DFT results

SmCo2B2 in I4/mmm was studied in r²SCAN+rVV10, from the optical spectrum, where its free-carrier plasma frequency ωp equals 4.23 eV. hexagonal Ba2Au7In12 in P-6 was studied in r²SCAN, from the optical spectrum, where its free-carrier plasma frequency ωp equals 3.75 eV. Within r²SCAN, from the optical spectrum, tetragonal MnIr8 in I4/mmm is found to have a free-carrier plasma frequency ωp of 5.74 eV. Within r²SCAN+rVV10, from the optical spectrum, orthorhombic Zr3ZnN in Cmcm is found to have a free-carrier plasma frequency ωp of 3.31 eV. Within r²SCAN, from the optical spectrum, orthorhombic Pd2GaTe in Pmmn is found to have a free-carrier plasma frequency ωp of 4.68 eV. cubic Ni2FeO4 in Fd-3m was studied in r²SCAN, from the optical spectrum, where its free-carrier plasma frequency ωp equals 1.83 eV. tetragonal Sc3TiPd4 in P4/mmm was studied in r²SCAN, from the optical spectrum, where its free-carrier plasma frequency ωp equals 4.29 eV. rhombohedral Fe8Al3 in R-3m was studied in r²SCAN, from the optical spectrum, where its free-carrier plasma frequency ωp equals 5.85 eV. Within r²SCAN+rVV10, from the optical spectrum, Ta2Mo in I4/mmm is found to have a free-carrier plasma frequency ωp of 6.82 eV. Within r²SCAN, from the optical spectrum, trigonal CaAu6Bi2 in P3m1 is found to have a free-carrier plasma frequency ωp of 2.26 eV. orthorhombic LuMnSi in Pnma was studied in r²SCAN, from the optical spectrum, where its free-carrier plasma frequency ωp equals 2.07 eV. Within r²SCAN, from the optical spectrum, hexagonal Ti2TaAlC2 in P6_3/mmc is found to have a free-carrier plasma frequency ωp of 3.06 eV. B2 TiCo in Pm-3m was studied in r²SCAN, from the optical spectrum, where its free-carrier plasma frequency ωp equals 4.73 eV. Nb4SnC2 in Cmcm was studied in r²SCAN, from the optical spectrum, where its free-carrier plasma frequency ωp equals 3.10 eV. orthorhombic Ti2ZnN in Cmcm was studied in r²SCAN, from the optical spectrum, where its free-carrier plasma frequency ωp equals 3.08 eV. monoclinic K2Sb3Te6 in C2/m (wavelength: 633, thickness: 10) was studied in r²SCAN+rVV10, from the optical spectrum, where its free-carrier plasma frequency ωp equals 1.99 eV. Ti5NbC3 in C2/m (wavelength: 633, thickness: 10) was studied in r²SCAN, from the optical spectrum, where its free-carrier plasma frequency ωp equals 2.03 eV. tetragonal Sc2Ni6C in P4/mmm was studied in r²SCAN, from the optical spectrum, where its free-carrier plasma frequency ωp equals 2.81 eV. Within r²SCAN, from the optical spectrum, orthorhombic TaW in Cmmm is found to have a free-carrier plasma frequency ωp of 7.77 eV. hexagonal Er6MnTe2 in P-62m was studied in r²SCAN, from the optical spectrum, where its free-carrier plasma frequency ωp equals 1.80 eV. tetragonal La2Pd5Ga3 in P-4m2 was studied in r²SCAN, from the optical spectrum, where its free-carrier plasma frequency ωp equals 3.70 eV. Within r²SCAN, from the optical spectrum, monoclinic TiTaMo in C2/m is found to have a free-carrier plasma frequency ωp of 4.14 eV. monoclinic In5Sn2Bi5 in C2/m was studied in r²SCAN+rVV10, from the optical spectrum, where its free-carrier plasma frequency ωp equals 5.92 eV. monoclinic Sc4Se3S2 in C2/m (wavelength: 555, thickness: 200) was studied in PBEsol, from the optical spectrum, where its free-carrier plasma frequency ωp equals 3.49 eV.